{"compound": "Rh(CH₂CHCH₂)₃ + HCOOH → Rh(CH₂CHCH₂)₂(HCOO) + CH₃CHCH₂ (gas-phase protonolysis)", "method": "transition-state theory with Eckart tunneling on ωB97M-V//ωB97X-D3(BJ)", "remark": "this method missed its lab check on rates; part of the path wasn't followed, so the barrier may be higher", "log10(k∞/k_coll) at 100 °C": -12.6, "log10(k∞/k_coll) at 200 °C": -11.3, "log10(k∞/k_coll) at 300 °C": -10.3, "log10(k∞/k_coll) at 400 °C": -9.6}
{"compound": "Co (0001), bare", "system": "reaction MoO2Cl2 → MoO2Cl* + Cl*, 0.84 nm² slab cell, gas phase at 10 Pa", "method": "transition-state theory on optB88-vdW//r2SCAN+rVV10", "remark": "r2SCAN+rVV10 missed its lab check on sticking probabilities; an upper limit; no saddle was found", "log10 of the reactive sticking coefficient at 250 °C": 0.0}
{"compound": "gas-phase abstraction Pt(CH3)2(cod) + CH3 → Pt(CH2)(CH3)(cod) + CH4", "system": "cod: 1,5-cyclooctadiene", "method": "transition-state theory with Eckart tunneling on ωB97M-V//ωB97X-D3(BJ)", "remark": "not checked against measurements", "log10(k∞/k_coll) at 100 °C": -9.3, "log10(k∞/k_coll) at 200 °C": -8.4, "log10(k∞/k_coll) at 300 °C": -7.7, "log10(k∞/k_coll) at 400 °C": -7.2}
{"compound": "methylated amorphous SiO₂ with 2.8 Si-CH₃/nm² and 1.4 OH/nm² (model of SiOCH)", "system": "reaction O-H* + Zr(NMe2)4 → O-Zr(NMe2)3* + HNMe2 (Zr(NMe2)4 = tetrakis(dimethylamido)zirconium), 1.45 nm² slab cell, gas phase at 10 Pa", "method": "transition-state theory on rev-vdW-DF2//r2SCAN+rVV10", "remark": "this method missed its lab check on sticking probabilities; an upper limit; no saddle was found; one patch of a glass that a learned potential made; the slab may have a lower form", "log10 of the reactive sticking coefficient at 250 °C": 0.0}
{"compound": "gas-phase abstraction Nb((CH3)3CN)(N(CH3)2)3 + H → Nb((CH3)3CN)(CH3NCH2)(N(CH3)2)2 + H2", "method": "transition-state theory with Eckart tunneling on ωB97M-V//ωB97X-D3(BJ)", "remark": "not checked against measurements", "log10(k∞/k_coll) at 100 °C": -3.7, "log10(k∞/k_coll) at 200 °C": -3.3, "log10(k∞/k_coll) at 300 °C": -3.1, "log10(k∞/k_coll) at 400 °C": -2.9}
{"compound": "the gas-phase silylation Al(CH3)2Cl + SiH4 → Al(SiH3)(CH3)2 + HCl", "method": "transition-state theory with Eckart tunneling on ωB97M-V//ωB97X-D3(BJ)", "remark": "not checked against measurements", "log10(k∞/k_coll) at 100 °C": -28.4, "log10(k∞/k_coll) at 200 °C": -23.1, "log10(k∞/k_coll) at 300 °C": -19.7, "log10(k∞/k_coll) at 400 °C": -17.2}
{"compound": "gas-phase oxidative addition Rh(C2H4)Cp + H2O → RhH(C2H4)Cp(OH)", "method": "transition-state theory with Eckart tunneling on ωB97M-V//ωB97X-D3(BJ)", "remark": "this method missed its lab check on rates; may be far slower at low pressure", "log10(k∞/k_coll) at 100 °C": -9.8, "log10(k∞/k_coll) at 200 °C": -8.7, "log10(k∞/k_coll) at 300 °C": -8.0, "log10(k∞/k_coll) at 400 °C": -7.4}
{"compound": "the gas-phase ligand exchange Cu(P(CH3)3)(acac) + AlH3 → CuH(P(CH3)3) + AlH2(acac)", "system": "acac: acetylacetonate", "method": "transition-state theory with Eckart tunneling on ωB97M-V//ωB97X-D3(BJ)", "remark": "not checked against measurements; in ωB97M-V at 300 °C it's limited by collisions, so only an upper bound; overstated, as the saddle lies below the reactants", "log10(k∞/k_coll) at 100 °C": 0.0, "log10(k∞/k_coll) at 200 °C": 0.0, "log10(k∞/k_coll) at 300 °C": 0.0, "log10(k∞/k_coll) at 400 °C": 0.0}
{"compound": "the gas-phase silylation Al(N(CH3)2)3 + SiH4 → Al(N(CH3)2)2(SiH3) + HN(CH3)2", "method": "transition-state theory with Eckart tunneling on ωB97M-V//ωB97X-D3(BJ)", "remark": "not checked against measurements", "log10(k∞/k_coll) at 100 °C": -18.4, "log10(k∞/k_coll) at 200 °C": -15.3, "log10(k∞/k_coll) at 300 °C": -13.2, "log10(k∞/k_coll) at 400 °C": -11.7}
{"compound": "gas-phase protolysis Ti(N(CH3)2)4 + NH3 → Ti(N(CH3)2)3(NH2) + HN(CH3)2", "method": "transition-state theory with Eckart tunneling on ωB97M-V//ωB97X-D3(BJ)", "remark": "this method missed its lab check on rates", "log10(k∞/k_coll) at 100 °C": -12.2, "log10(k∞/k_coll) at 200 °C": -10.7, "log10(k∞/k_coll) at 300 °C": -9.7, "log10(k∞/k_coll) at 400 °C": -9.0}
{"compound": "homogeneous gas-phase silylation step BCl₃ + SiH₄ → BCl₂SiH₃ + HCl", "method": "transition-state theory with Eckart tunneling on ωB97M-V//ωB97X-D3(BJ)", "remark": "not checked against measurements", "log10(k∞/k_coll) at 100 °C": -29.7, "log10(k∞/k_coll) at 200 °C": -24.1, "log10(k∞/k_coll) at 300 °C": -20.4, "log10(k∞/k_coll) at 400 °C": -17.7}
{"compound": "gas-phase silylation Rh(acac)(cod) + SiH4 → Rh(SiH3)(cod) + Hacac", "system": "Hacac: acetylacetone (enol), acac: acetylacetonate, cod: 1,5-cyclooctadiene", "method": "transition-state theory with Eckart tunneling on ωB97M-V//ωB97X-D3(BJ)", "remark": "not checked against measurements", "log10(k∞/k_coll) at 100 °C": -18.3, "log10(k∞/k_coll) at 200 °C": -15.1, "log10(k∞/k_coll) at 300 °C": -13.0, "log10(k∞/k_coll) at 400 °C": -11.5}
{"compound": "the gas-phase reaction HF + SiH3OSiOSiH3 → SiHF(OSiH3)2", "system": "second reactant: a molecular model of a twofold Si, which is a silylene; surface modeled: silica", "method": "transition-state theory with Eckart tunneling on ωB97M-V//ωB97X-D3(BJ)", "remark": "not checked against measurements", "log10(k∞/k_coll) at 100 °C": -12.4, "log10(k∞/k_coll) at 200 °C": -10.7, "log10(k∞/k_coll) at 300 °C": -9.5, "log10(k∞/k_coll) at 400 °C": -8.7}
{"compound": "gas-phase protolysis Rh(CH2CHCHCH2)Cp + N2H4 → Rh(CH2CHCHCH2)(NH2NH) + CpH", "method": "transition-state theory with Eckart tunneling on ωB97M-V//ωB97X-D3(BJ)", "remark": "this method missed its lab check on rates", "log10(k∞/k_coll) at 100 °C": -26.4, "log10(k∞/k_coll) at 200 °C": -22.1, "log10(k∞/k_coll) at 300 °C": -19.2, "log10(k∞/k_coll) at 400 °C": -17.2}
{"compound": "gas-phase abstraction Ni(tmeda)Cl2 + H → Ni(CH3N(CH3)CH2CHN(CH3)CH3)Cl2 + H2", "system": "tmeda: tetramethylethylenediamine", "method": "transition-state theory with Eckart tunneling on ωB97M-V//ωB97X-D3(BJ)", "remark": "not checked against measurements; spin-contaminated", "log10(k∞/k_coll) at 100 °C": -11.4, "log10(k∞/k_coll) at 200 °C": -9.3, "log10(k∞/k_coll) at 300 °C": -8.0, "log10(k∞/k_coll) at 400 °C": -7.0}
{"compound": "amorphous Al₂O₃ with 7.2 OH per 100 Å² of surface", "system": "reaction [C2H5O]* + Mo(PhEt)2 → [C2H5O]Mo(PhEt)* + PhEt (Mo(PhEt)2 = bis(ethylbenzene)molybdenum) at a full inhibitor layer of ethanol (bound by EtOH + OH* → C2H5O* + H2O; 5.4 per nm²), less one molecule per cell,, 1.11 nm² slab cell, gas phase at 10 Pa", "method": "transition-state theory on rev-vdW-DF2//r2SCAN+rVV10", "remark": "not checked against measurements; from a constrained structure, not a true saddle; one patch of a glass that a learned potential made; the slab has a lower form; the top may be a constrained point on the way into the layer; with estimated vibrations", "log10 of the reactive sticking coefficient at 250 °C": -29.5}
{"compound": "gas-phase reaction Hf(CH3O)(MeCp)2(CH3) + B(OH)(OSiH3)2 → Hf(OB(OSiH3)2)(CH3O)(MeCp)(CH3) + MeCpH", "system": "second reactant: a molecular model of boron's hydroxyl; surface modeled: silica; MeCpH: 1-methylcyclopentadiene", "method": "transition-state theory with Eckart tunneling on ωB97M-V//ωB97X-D3(BJ)", "remark": "not checked against measurements; part of the path wasn't followed, so the barrier may be higher", "log10(k∞/k_coll) at 100 °C": -15.9, "log10(k∞/k_coll) at 200 °C": -14.2, "log10(k∞/k_coll) at 300 °C": -13.0, "log10(k∞/k_coll) at 400 °C": -12.2}
{"compound": "oxidative addition (OA) of gaseous H₂O to gaseous Rh(acac)(CO) giving gaseous RhH(acac)(OH)(CO)", "system": "acac: acetylacetonate", "method": "transition-state theory with Eckart tunneling on ωB97M-V//ωB97X-D3(BJ)", "remark": "this method missed its lab check on rates; may be far slower at low pressure", "log10(k∞/k_coll) at 100 °C": -7.1, "log10(k∞/k_coll) at 200 °C": -6.6, "log10(k∞/k_coll) at 300 °C": -6.2, "log10(k∞/k_coll) at 400 °C": -5.9}
{"compound": "pristine (100) surface of TiN", "system": "reaction [C2H5O]* + MoO2Cl2 → Cl* + [C2H5O]MoO2Cl at a full inhibitor layer of ethanol (bound by EtOH → C2H5O* + ½ H2; 6.7 per nm²), less one molecule per cell,, 1.78 nm² slab cell, gas phase at 10 Pa", "method": "transition-state theory on optB88-vdW//r2SCAN+rVV10", "remark": "not checked against measurements; no saddle was found; the products lie above the transition state; with estimated vibrations", "log10 of the reactive sticking coefficient at 400 °C": -0.5}
{"compound": "the gas-phase silylation Ta(CH3)3Cl2 + Si2H6 → Ta(SiH3)(CH3)3Cl + SiH3Cl", "method": "transition-state theory with Eckart tunneling on ωB97M-V//ωB97X-D3(BJ)", "remark": "not checked against measurements", "log10(k∞/k_coll) at 100 °C": -31.1, "log10(k∞/k_coll) at 200 °C": -25.9, "log10(k∞/k_coll) at 300 °C": -22.4, "log10(k∞/k_coll) at 400 °C": -20.0}
{"compound": "the gas-phase reaction Ru(cymene) + Si(OH)(NH2)3 → RuH(OSi(NH2)3)(cymene)", "system": "second reactant: a molecular model of a silanol on nitride; surface modeled: silicon nitride; cymene: p-cymene", "method": "transition-state theory with Eckart tunneling on ωB97M-V//ωB97X-D3(BJ) (ωB97X-V for some structures)", "remark": "not checked against measurements; another of the model's groups binds in the highest saddle, which may lie too low; needs a change of spin, so may be far slower; overstated, as the saddle lies below the reactants", "log10 of the singlet-channel reaction efficiency k/k_coll at 100 °C in the high-pressure limit": 0.0, "log10 of the singlet-channel reaction efficiency k/k_coll at 200 °C in the high-pressure limit": -0.3, "log10 of the singlet-channel reaction efficiency k/k_coll at 300 °C in the high-pressure limit": -1.4, "log10 of the singlet-channel reaction efficiency k/k_coll at 400 °C in the high-pressure limit": -2.5}
{"compound": "Ru (0001), bare", "system": "reaction C3H8ClSi* + H2 → SiMe3Cl + H* at a full inhibitor layer of chlorotrimethylsilane (bound by SiMe3Cl → SiC3H8Cl* + ½ H2; 1.9 per nm²), 1.57 nm² slab cell, gas phase at 10 Pa", "method": "transition-state theory on optB88-vdW//r2SCAN+rVV10", "remark": "r2SCAN+rVV10 missed its lab check on layers' densities and losses; a barrierless path may exist; a higher saddle may lie on the way; some of the layer's molecules broke further as it was packed; the reference surface relaxed to a lower form; the surface rearranged as it relaxed", "log10 of the reactive sticking coefficient at 250 °C": -5.4}
{"compound": "gas-phase protolysis Rh(C2H4)2Cp + N2H4 → Rh(NH2NH)(C2H4)2 + CpH", "method": "transition-state theory with Eckart tunneling on ωB97M-V//ωB97X-D3(BJ)", "remark": "this method missed its lab check on rates", "log10(k∞/k_coll) at 100 °C": -26.3, "log10(k∞/k_coll) at 200 °C": -22.0, "log10(k∞/k_coll) at 300 °C": -19.1, "log10(k∞/k_coll) at 400 °C": -17.1}
{"compound": "amorphous HfO₂ with 6.7 OH per 100 Å² of surface", "system": "reaction O-H* + MoCl5 → O-MoCl4* + HCl at a full inhibitor layer of 3-hexyne (bound by hexyne + H* → C6H11*; 2.5 per nm²), 1.19 nm² slab cell, gas phase at 10 Pa", "method": "transition-state theory on optB88-vdW//r2SCAN+rVV10", "remark": "not checked against measurements; an unconfirmed saddle; one patch of a glass that a learned potential made; with estimated vibrations", "log10 of the reactive sticking coefficient at 400 °C": -4.5}